DFT results

compound & case & theory & remark & result \\
\hline
additional O atom in a-TaB$_2$ & in one cell, at the highest saddle of the easiest endless path, with nearby atoms Ta 1.86, Ta 1.95, B 2.19 Å away, without zero-point energy & r2SCAN & not checked against measurements; one hop may have a higher saddle; for H in metallic glasses such barriers are mostly above the measured ones; a learned potential made the glass & activation energy for permeation per atom relative to triplet O$_2$ gas 1.21 eV; E$_a$,diff 3.91 eV \\
additional Cl atom in a-Ta$_{50}$Si$_{20}$N$_{30}$ & in one cell, at the highest saddle of the easiest endless path, with nearby atoms Si 2.26, Ta 2.39, Ta 2.45, Si 2.46, Ta 2.47, Ta 2.65 Å away, without zero-point energy & RPBE on rescaled r²SCAN geometries & not checked against measurements; a lower path may have been missed; for H in metallic glasses such barriers are mostly above the measured ones; a learned potential made the glass & E$_a$,perm (per atom, vs. Cl$_2$ gas) 4.90 eV \\
additional O atom in a-Ti$_{38}$B$_{25}$N$_{37}$ & mean over cells, without zero-point energy & PBEsol on rescaled r²SCAN geometries & not checked against measurements; a cell of the glass isn't fully settled; the settled glass's own saddles weren't calculated, which makes the barrier unsure; for H in metallic glasses such barriers are mostly above the measured ones; a learned potential made the glass & activation energy for permeation per atom relative to triplet O$_2$ gas -1.29 eV \\
an extra C atom in amorphous Ta75Si25 & mean over cells, without zero-point energy & RPBE on rescaled r²SCAN geometries & not checked against measurements; for H in metallic glasses such barriers are mostly above the measured ones; a learned potential made the glass & permeation activation energy per atom relative to diamond 0.80 eV \\
additional F atom in a-Ta$_{75}$Si$_{25}$ & mean over cells, without zero-point energy & RPBE on rescaled r²SCAN geometries & not checked against measurements; for H in metallic glasses such barriers are mostly above the measured ones; a learned potential made the glass & E$_a$,perm (per atom, vs. F$_2$ gas) -0.34 eV \\
additional C atom in a-Ru$_{70}$Ta$_{30}$ & in one cell, at the highest saddle of the easiest endless path, with nearby atoms Ru 1.98, Ru 1.98, Ru 2.04, Ru 2.09, Ta 2.21, Ta 2.55 Å away, without zero-point energy & r2SCAN & not checked against measurements; for H in metallic glasses such barriers are mostly above the measured ones; a learned potential made the glass & permeation activation energy per atom relative to diamond 0.97 eV; E$_a$,diff 1.40 eV \\
additional N atom in a-Ru$_{70}$Ta$_{30}$ & mean over cells, without zero-point energy & RPBE on rescaled r²SCAN geometries & not checked against measurements; for H in metallic glasses such barriers are mostly above the measured ones; a learned potential made the glass & E$_a$,perm (per atom, vs. N$_2$ gas) 0.96 eV \\
an extra O atom in amorphous TiB2 & in one cell, at the highest saddle of the easiest endless path, with nearby atoms B 1.36, Ti 1.90, Ti 2.04, Ti 2.40 Å away, without zero-point energy & r2SCAN & not checked against measurements; for H in metallic glasses such barriers are mostly above the measured ones; a learned potential made the glass & activation energy for permeation per atom relative to triplet O$_2$ gas -0.65 eV; E$_a$,diff 2.97 eV \\
additional O atom in a-ZrB$_2$ & in one cell, at the highest saddle of the easiest endless path, with nearby atoms B 1.49, Zr 2.08, Zr 2.11, Zr 2.15 Å away, without zero-point energy & PBEsol on rescaled r²SCAN geometries & not checked against measurements; for H in metallic glasses such barriers are mostly above the measured ones; a learned potential made the glass & activation energy for permeation per atom relative to triplet O$_2$ gas -1.20 eV \\
additional O atom in a-Ni$_{50}$Zr$_{50}$ & in one cell, at the highest saddle of the easiest endless path, with nearby atoms Ni 1.92, Zr 2.06, Zr 2.10, Zr 2.17 Å away, without zero-point energy & RPBE on rescaled r²SCAN geometries & not checked against measurements; for H in metallic glasses such barriers are mostly above the measured ones; a learned potential made the glass & activation energy for permeation per atom relative to triplet O$_2$ gas -2.94 eV \\
an extra H atom in amorphous Ta50C25N25 & in one cell, at the highest saddle of the easiest endless path, with nearby atoms Ta 1.80, Ta 1.84, C 1.85, Ta 2.19, Ta 2.25 Å away, without zero-point energy & r2SCAN & not checked against measurements; a cell of the glass isn't fully settled; the settled glass's own saddles weren't calculated, which makes the barrier unsure; for H in metallic glasses such barriers are mostly above the measured ones; a learned potential made the glass & E$_a$,perm (per atom, vs. H$_2$ gas) 0.93 eV; E$_a$,diff 1.51 eV \\
additional N atom in a-Ta$_{50}$C$_{25}$N$_{25}$ & in one cell, at the highest saddle of the easiest endless path, with nearby atoms Ta 2.01, C 2.06, Ta 2.09, Ta 2.13 Å away, without zero-point energy & r2SCAN & not checked against measurements; exchange with the host's own atoms wasn't searched, and may be easier; for H in metallic glasses such barriers are mostly above the measured ones; a learned potential made the glass & E$_a$,perm (per atom, vs. N$_2$ gas) 1.47 eV \\
additional C atom in a-Ti$_{35}$Al$_{15}$N$_{50}$ & in one cell, at the highest saddle of the easiest endless path, with nearby atoms N 1.41, N 1.41, Ti 2.08, Ti 2.24, Ti 2.51 Å away, without zero-point energy & RPBE on rescaled r²SCAN geometries & not checked against measurements; the glass itself settled at a saddle, which makes this unsure; for H in metallic glasses such barriers are mostly above the measured ones; a learned potential made the glass & permeation activation energy per atom relative to diamond 2.61 eV \\
additional C atom in a-Ti$_{47}$N$_{33}$O$_{20}$ & in one cell, at the highest saddle of the easiest endless path, with nearby atoms N 1.89, Ti 2.02, N 2.04, Ti 2.08, Ti 2.16, Ti 2.22, Ti 2.58 Å away, without zero-point energy & PBEsol on rescaled r²SCAN geometries & not checked against measurements; an unconverged hop may be higher; for H in metallic glasses such barriers are mostly above the measured ones; a learned potential made the glass & permeation activation energy per atom relative to diamond 3.82 eV \\
additional B atom in a-TaN & in one cell, at the highest saddle of the easiest endless path, with nearby atoms N 2.03, Ta 2.08, Ta 2.13, Ta 2.26, Ta 2.27, Ta 2.28, Ta 2.53 Å away, without zero-point energy & r2SCAN & not checked against measurements; for H in metallic glasses such barriers are mostly above the measured ones; a learned potential made the glass & E$_{perm}$ per atom vs. α-rhombohedral B 2.98 eV \\
additional C atom in a-Ti$_{42}$C$_{17}$N$_{41}$ & in one cell, at the highest saddle of the easiest endless path, with nearby atoms C 1.36, Ti 2.00, Ti 2.01, Ti 2.22 Å away, without zero-point energy & r2SCAN & not checked against measurements; the glass itself settled at a saddle, which makes this unsure; an unconverged hop may be higher; exchange with the host's own atoms wasn't searched, and may be easier; for H in metallic glasses such barriers are mostly above the measured ones; a learned potential made the glass & permeation activation energy per atom relative to diamond 3.43 eV \\
additional C atom in a-W$_{36}$Si$_{14}$N$_{50}$ & in one cell, at the highest saddle of the easiest endless path, with nearby atoms N 1.29, W 2.18, W 2.28 Å away, without zero-point energy & r2SCAN & not checked against measurements; the glass itself settled at a saddle, which makes this unsure; for H in metallic glasses such barriers are mostly above the measured ones; a learned potential made the glass & permeation activation energy per atom relative to diamond 3.04 eV \\
additional S atom in a-Ru$_{50}$Ta$_{50}$ & in one cell, at the highest saddle of the easiest endless path, with nearby atoms Ru 2.25, Ta 2.30, Ta 2.35, Ta 2.37, Ru 2.38, Ta 2.71 Å away, without zero-point energy & PBEsol on rescaled r²SCAN geometries & not checked against measurements; for H in metallic glasses such barriers are mostly above the measured ones; a learned potential made the glass & activation energy for permeation per atom relative to triplet S$_2$ gas 0.13 eV; E$_a$,diff 2.58 eV \\
additional H atom in a-W$_{64}$B$_{20}$N$_{16}$ & in one cell, at the highest saddle of the easiest endless path, with nearby atoms W 1.79, W 1.81, W 1.83 Å away, without zero-point energy & RPBE on rescaled r²SCAN geometries & not checked against measurements; for H in metallic glasses such barriers are mostly above the measured ones; a learned potential made the glass & E$_a$,perm (per atom, vs. H$_2$ gas) 0.91 eV; E$_a$,diff 0.76 eV \\
additional Ar atom in a-TiSi & in one cell, at the highest saddle of the easiest endless path, with nearby atoms Ti 2.28, Ti 2.30, Ti 2.79 Å away, without zero-point energy & r2SCAN & not checked against measurements; for H in metallic glasses such barriers are mostly above the measured ones; a learned potential made the glass & activation energy of permeation per atom, from Ar gas 7.36 eV \\
additional Br atom in a-Ti$_{37}$Al$_{27}$C$_{36}$ & in one cell, at the highest saddle of the easiest endless path, with nearby atoms Al 2.44, Al 2.53, Ti 2.55, Ti 2.56, Ti 2.86, Ti 3.25 Å away, without zero-point energy & PBEsol on rescaled r²SCAN geometries & not checked against measurements; the chain of hops may not join up in DFT; for H in metallic glasses such barriers are mostly above the measured ones; a learned potential made the glass & E$_a$,perm (per atom, vs. Br$_2$ gas) 2.43 eV \\
an extra O atom in amorphous Mo36Si18N46 & in one cell, at the highest saddle of the easiest endless path, with nearby atoms Si 1.77, Mo 2.04, Mo 2.14, Mo 2.37, Mo 2.51, Mo 2.61 Å away, without zero-point energy & PBEsol on rescaled r²SCAN geometries & not checked against measurements; for H in metallic glasses such barriers are mostly above the measured ones; a learned potential made the glass & activation energy for permeation per atom relative to triplet O$_2$ gas -0.28 eV \\
additional S atom in a-TiSi & in one cell, at the highest saddle of the easiest endless path, with nearby atoms Ti 2.26, Si 2.29, Ti 2.33, Ti 2.39, Ti 2.51, Ti 2.83 Å away, without zero-point energy & RPBE on rescaled r²SCAN geometries & not checked against measurements; for H in metallic glasses such barriers are mostly above the measured ones; a learned potential made the glass & activation energy for permeation per atom relative to triplet S$_2$ gas 0.66 eV \\
an extra F atom in amorphous Ti47N33O20 & in one cell, at the highest saddle of the easiest endless path, with nearby atoms Ti 1.93, Ti 1.98, Ti 2.41 Å away, without zero-point energy & r2SCAN & not checked against measurements; for H in metallic glasses such barriers are mostly above the measured ones; a learned potential made the glass & E$_a$,perm (per atom, vs. F$_2$ gas) -2.41 eV \\
additional N atom in a-Ta$_4$N & in one cell, at the highest saddle of the easiest endless path, with nearby atoms Ta 2.02, Ta 2.12, Ta 2.15, Ta 2.33, Ta 2.33 Å away, without zero-point energy & r2SCAN & not checked against measurements; exchange with the host's own atoms wasn't searched, and may be easier; for H in metallic glasses such barriers are mostly above the measured ones; a learned potential made the glass & E$_a$,perm (per atom, vs. N$_2$ gas) -0.75 eV; E$_a$,diff 2.17 eV \\
additional H atom in a-W$_{36}$Si$_{14}$N$_{50}$ & in one cell, at the highest saddle of the easiest endless path, with nearby atoms Si 1.63, W 1.76, N 2.09 Å away, without zero-point energy & RPBE on rescaled r²SCAN geometries & not checked against measurements; for H in metallic glasses such barriers are mostly above the measured ones; a learned potential made the glass & E$_a$,perm (per atom, vs. H$_2$ gas) 1.33 eV; E$_a$,diff 1.56 eV \\
additional S atom in a-Ti$_{37}$Al$_{27}$C$_{36}$ & in one cell, at the highest saddle of the easiest endless path, with nearby atoms Al 2.39, Al 2.41, Ti 2.45, Ti 2.45, Ti 2.55, Al 2.74 Å away, without zero-point energy & RPBE on rescaled r²SCAN geometries & not checked against measurements; for H in metallic glasses such barriers are mostly above the measured ones; a learned potential made the glass & activation energy for permeation per atom relative to triplet S$_2$ gas 0.33 eV \\
additional S atom in a-Ta$_4$N$_5$ & mean over cells, without zero-point energy & PBEsol on rescaled r²SCAN geometries & not checked against measurements; leaves out a cell with no converged saddle; for H in metallic glasses such barriers are mostly above the measured ones; a learned potential made the glass & activation energy for permeation per atom relative to triplet S$_2$ gas 1.99 eV \\
additional O atom in a-VN & begun with parallel moments, in one cell, at the highest saddle of the easiest endless path, with nearby atoms V 1.85, V 1.94, V 1.98, V 2.13, V 2.17 Å away, without zero-point energy & RPBE on rescaled PBEsol geometries & not checked against measurements; for H in metallic glasses such barriers are mostly above the measured ones; a learned potential made the glass & activation energy for permeation per atom relative to triplet O$_2$ gas 0.24 eV \\